Task: estimate the rev-vdW-DF2//r2SCAN+rVV10 result for bis(ethylcyclopentadienyl)ruthenium adsorbed on a full inhibitor layer of butylphosphonic acid (bound by BuPO3H2 → PC4H10O3* + ½ H2; 5.7 per nm²) on clean Ru(0001) (A = 1.57 nm² per cell) (remark: not checked against measurements; the reference layer relaxed to a lower form).
Answer: molecular adsorption energy (negative if bound) -0.60 eV

Task: estimate the r2SCAN+rVV10 result for dimethylbis(methylcyclopentadienyl)hafnium adsorbed on AlN(0001) with θ(NH2) = 0.75 and θ(NH3) = 0.25 per top-layer Al atom (A = 1.00 nm² per cell) (remark: not checked against measurements; the polar slab has an unscreened field).
Answer: molecular adsorption energy (negative if bound) -0.74 eV

Task: estimate the ωB97M-V//r2SCAN+rVV10 result for tetrakis(dimethylamido)zirconium adsorbed on a full inhibitor layer of bis(dimethylamino)dimethylsilane (bound by SiMe2(NMe2)2 + H* → SiC4H12N* + C2H7N; 2.3 per nm²) on hydroxylated monoclinic ZrO2(-111) facet bearing 4.5 bridging OH groups per square nanometer (A = 1.33 nm² per cell) (remark: not checked against measurements; the reference layer relaxed to a lower form).
Answer: molecular adsorption energy (negative if bound) -0.70 eV

Q: What does HSE06-D3(BJ)//r2SCAN+rVV10 give for WOCl4 adsorbed on a-Si3N4 with an areal density of 4.3 per nm² for NH2 and 4.3 per nm² for NH (A = 1.16 nm² per cell) (remark: not checked against measurements; includes a surface proton's move; one patch of a glass that a learned potential made; the slab has a lower form)?
A: The molecular adsorption energy (negative if bound) is -2.28 eV.

Task: estimate the rev-vdW-DF2//r2SCAN+rVV10 result for tetrakis(dimethylamido)hafnium adsorbed on a full inhibitor layer of benzotriazole (bound by benzotriazole → C6H4N3* + ½ H2; 4.7 per nm²), less one molecule per cell, on clean Cu(111) (A = 1.48 nm² per cell) (remark: not checked against measurements).
Answer: molecular adsorption energy (negative if bound) -0.54 eV

Task: estimate the HSE06-D3(BJ)//r2SCAN+rVV10 result for SnCl4 adsorbed on amorphous SiO2 dried to 1.4 free OH per nm², with strained Si atoms exposed (A = 1.45 nm² per cell) (remark: not checked against measurements; one patch of a glass that a learned potential made; the slab has a lower form).
Answer: molecular adsorption energy (negative if bound) -0.97 eV

Q: What does rev-vdW-DF2//r2SCAN+rVV10 give for (cyclopentadienyl)tris(dimethylamido)hafnium adsorbed on a full inhibitor layer of benzenethiol (bound by PhSH + OH* → C6H5S* + H2O; 4.2 per nm²), less one molecule per cell, on amorphous HfO2 with 6.7 OH per nm² (1.19 nm² cell) (remark: not checked against measurements; one patch of a glass that a learned potential made)?
A: The molecular adsorption energy (negative if bound) is -0.77 eV.

Task: estimate the optB88-vdW//r2SCAN+rVV10 result for MoO2Cl2 adsorbed on a full inhibitor layer of 3-hexyne (bound by hexyne + H* → C6H11*; 2.7 per nm²), less one molecule per cell, on amorphous TiO2 with 4.1 OH per 100 Å² of surface (A = 1.46 nm² per cell) (remark: not checked against measurements; includes a rearrangement of the surface; one patch of a glass that a learned potential made).
Answer: molecular adsorption energy (negative if bound) -0.99 eV

Q: What does r2SCAN+rVV10 give for MoCl5 adsorbed on a full inhibitor layer of bis(dimethylamino)dimethylsilane (bound by SiMe2(NMe2)2 + H* → SiC4H12N* + C2H7N; 1.8 per nm²), less one molecule per cell, on amorphous Al2O3 with 7.2 OH per 100 Å² of surface (A = 1.11 nm² per cell) (remark: not checked against measurements; one patch of a glass that a learned potential made; the slab has a lower form)?
A: The molecular adsorption energy (negative if bound) is -1.70 eV.

Q: What does r2SCAN+rVV10 give for tetrakis(dimethylamido)hafnium adsorbed on a full inhibitor layer of ethanethiol (bound by EtSH → C2H5S* + ½ H2; 6.1 per nm²), less one molecule per cell, on clean W(110) (A = 1.48 nm² per cell) (remark: not checked against measurements)?
A: The molecular adsorption energy (negative if bound) is -0.69 eV.

Task: estimate the r2SCAN+rVV10 result for MoOF4 adsorbed on a full inhibitor layer of acetic acid (bound by AcOH → C2H3O2* + ½ H2; 5.6 per nm²), less one molecule per cell, on TiN(100) (clean surface) (A = 1.78 nm² per cell) (remark: not checked against measurements).
Answer: molecular adsorption energy (negative if bound) -3.46 eV

Task: estimate the optB88-vdW//r2SCAN+rVV10 result for H2O adsorbed on a full inhibitor layer of bis(dimethylamino)dimethylsilane (bound by SiMe2(NMe2)2 + H* → SiC4H12N* + C2H7N; 1.4 per nm²) on native copper oxide modeled as Cu2O(100) with 5.6 bridging OH nm⁻² (A = 1.43 nm² per cell) (remark: r2SCAN+rVV10 missed its lab check on layers' densities and losses).
Answer: molecular adsorption energy (negative if bound) -0.59 eV

Task: estimate the rev-vdW-DF2//r2SCAN+rVV10 result for MoO2Cl2 adsorbed on a full inhibitor layer of butylphosphonic acid (bound by BuPO3H2 → PC4H10O3* + ½ H2; 5.9 per nm²), less one molecule per cell, on clean Mo(110) (A = 1.54 nm² per cell) (remark: not checked against measurements; the adsorbed precursor has a lower state, perhaps behind a barrier; the adsorbed precursor is ionized, so this holds only at about one per cell; the reference layer relaxed to a lower form).
Answer: molecular adsorption energy (negative if bound) -0.96 eV